Calculated properties

Calculations on YSc2Te3 (P-3m1, No. 164) with GGA-PBEsol yield a calculated electronic band gap of 0.00 eV. With GGA-PBEsol, we obtain for Nb2CrMn3Ni6 (C2/m, No. 12) (remark: doubtful) a calculated electronic band gap of 0.00 eV. With LDA, we obtain for CaZnAs (C2/m) a calculated electronic band gap of 0.35 eV. Calculations on Bi2CN2O2 (P-3m1, No. 164) with GW (G0W0@r²SCAN) yield a calculated electronic band gap of 2.84 eV. Calculations on DyPdCu3Au (R3m, No. 160) with HSE yield a calculated electronic band gap of 0.00 eV. With optB88-vdW, we obtain for W2Pb2S5Se3 (P3m1, No. 156) (constrained to the W2Sn2S5Se3 lattice) a calculated electronic band gap of 0.00 eV. Calculations on LiIn3P2Te2 (P-4m2, No. 115) with HSE yield a calculated electronic band gap of 1.62 eV. Calculations on Rb2K2AuBr2Cl (P2/m, No. 10) (+3.6% biaxial strain parallel to (001)) with revPBE0 yield a calculated electronic band gap of 4.62 eV. With HSE, we obtain for Zn2InSn2 (I4/mmm, No. 139) a calculated electronic band gap of 0.00 eV. With HSE12, we obtain for MgCdY6In4 (P4/mmm, No. 123) a calculated electronic band gap of 0.00 eV. With GGA-PBEsol, we obtain for BaBiSe2F (P4/nmm, No. 129) a calculated electronic band gap of 0.56 eV. Calculations on InGaTe3 (P61, No. 169) with MS0 yield a calculated electronic band gap of 1.05 eV. Calculations on Zn3STe2 (P3m1, No. 156) (+1% axial strain in the [1-100] direction) with HSE yield a calculated electronic band gap of 1.18 eV. Calculations on La5Pb4 (C2/m) with HISS yield a calculated electronic band gap of 0.00 eV. Calculations on Zn2SSe (Cm, No. 8) (+1% [100] uniaxial strain, lateral dimensions fixed) with HSE06@PBE yield a calculated electronic band gap of 2.64 eV. Calculations on Ti2Mn2Rh2AlGe (P-4m2, No. 115) with HSE yield a calculated electronic band gap of 0.00 eV. With HSE06@PBE, we obtain for ZnGaAlS4 (I-4) a calculated electronic band gap of 4.01 eV. With OFR2, we obtain for LiC2O2 (C2/m, No. 12) a calculated electronic band gap of 2.17 eV. With HSE06@PBE, we obtain for BaAl2ZrO6 (P21/c, No. 14) (-2.4% biaxial strain parallel to (001)) a calculated electronic band gap of 5.70 eV. Calculations on Na4Al4As3P (P1, No. 1) (constrained to the Na4In4As3P lattice) with sX-LDA yield a calculated electronic band gap of 0.30 eV. With HSE06+D3(BJ), we obtain for C6Cl4O2 (P21/c, No. 14) (at a pressure of 1.5 GPa) a calculated electronic band gap of 2.29 eV. With HSE, we obtain for Mn3Cu3Se8 (R-3m, No. 166) (120° magnetic order) a calculated electronic band gap of 0.00 eV. With rMS-RPBEl, we obtain for Au3Ge (Imm2) a calculated electronic band gap of 0.00 eV. With WC, we obtain for Sc6HfZrO2 (Cm, No. 8) a calculated electronic band gap of 0.00 eV.